Calculated properties

| Formula | Symmetry | Method | Density of states N(E) averaged over approximately EF ± 0.4 eV [states/eV per atom] | ω_max(Γ) of the simulation cell [cm⁻¹] |
|---|---|---|---|---|
| Nb | Im-3m | LDA | 1.309 | 226.5 |